DFT results

When Ga2P2Sr (R-3m, rhombohedral) is calculated with DFT-HSE06, the calculated smallest direct gap is 0.96 eV and the calculated E_g (with SOC) is 0.56 eV. We ran DFT-HSE06 on Cl6Li3V (C2, monoclinic) and found that its calculated smallest direct gap is 2.99 eV. We ran DFT-HSE06 on CFN2V (Cmcm, orthorhombic) and found that its calculated smallest direct gap is 2.92 eV. We ran DFT-HSE06 on Br8Li2MoRb (P-1, triclinic) and found that its calculated smallest direct gap is 0.28 eV. We ran DFT-HSE06 on In2RaTe4 (I422, tetragonal) and found that its calculated smallest direct gap is 1.98 eV, its calculated E_g (with SOC) is 1.33 eV and its calculated direct band gap with SOC is 1.93 eV. We ran DFT-HSE06 on Bi2GaTaO7 (Imma) and found that its calculated smallest direct gap is 3.27 eV, its calculated E_g (with SOC) is 2.70 eV and its calculated direct band gap with SOC is 2.81 eV. We ran DFT-HSE06 on BaGdNbO6Sr (P-1, triclinic) and found that its calculated smallest direct gap is 4.62 eV. We ran DFT-HSE06 on Cl5KTh (C2/c, monoclinic) and found that its calculated smallest direct gap is 5.89 eV, its calculated E_g (with SOC) is 5.80 eV and its calculated direct band gap with SOC is 5.81 eV. We ran DFT-HSE06 on C14H15ClN2O2S (P-1, triclinic) and found that its calculated smallest direct gap is 3.86 eV and its calculated E_g (with SOC) is 3.78 eV. We ran DFT-HSE06 on Cu2FeGeS4 (I-42m, tetragonal) and found that its calculated smallest direct gap is 2.23 eV. When H2O6STh (Pnma, orthorhombic) is calculated with DFT-HSE06, the calculated smallest direct gap is 7.41 eV, the calculated E_g (with SOC) is 7.37 eV and the calculated direct band gap with SOC is 7.43 eV. When B2Cd3O8Pt (C2/m, monoclinic) is calculated with DFT-HSE06, the calculated smallest direct gap is 3.38 eV, the calculated E_g (with SOC) is 3.44 eV and the calculated direct band gap with SOC is 3.44 eV. We ran DFT-HSE06 on C10H10O12Zn2 (P21/c, monoclinic) and found that its calculated smallest direct gap is 4.26 eV and its calculated E_g (with SOC) is 4.26 eV. When BaMn2PN (Cmcm) is calculated with DFT-HSE06, the calculated smallest direct gap is 1.18 eV. When Cl6NbRb2Tl (I4/m, tetragonal) is calculated with DFT-HSE06, the calculated smallest direct gap is 1.75 eV. We ran DFT-HSE06 on Li2SnF6 (P42/mnm) and found that its calculated smallest direct gap is 7.72 eV, its calculated E_g (with SOC) is 7.72 eV and its calculated direct band gap with SOC is 7.72 eV. We ran DFT-HSE06 on AsFeNTh (P4/nmm, tetragonal) and found that its calculated smallest direct gap is 1.02 eV and its calculated E_g (with SOC) is 1.02 eV. We ran DFT-HSE06 on GaO4Pt (I41md, tetragonal) and found that its calculated smallest direct gap is 0.50 eV. We ran DFT-HSE06 on C12H8CuN2O4 (Cc) and found that its calculated smallest direct gap is 4.06 eV. When AgMn(IO3)4 (P-1) is calculated with DFT-HSE06, the calculated smallest direct gap is 3.24 eV and the calculated E_g (with SOC) is 3.23 eV. We ran DFT-HSE06 on K8Mo6O24Th (P-1, triclinic) and found that its calculated smallest direct gap is 5.54 eV, its calculated E_g (with SOC) is 5.54 eV and its calculated direct band gap with SOC is 5.54 eV. We ran DFT-HSE06 on Fr3KH4 (Cmmm) and found that its calculated smallest direct gap is 2.60 eV, its calculated E_g (with SOC) is 2.52 eV and its calculated direct band gap with SOC is 2.52 eV. When Cl6GeLi2Mn (R3, rhombohedral) is calculated with DFT-HSE06, the calculated smallest direct gap is 4.59 eV. We ran DFT-HSE06 on NiPO4 (nickel(III) phosphate) (P21/c, monoclinic) and found that its calculated smallest direct gap is 3.05 eV.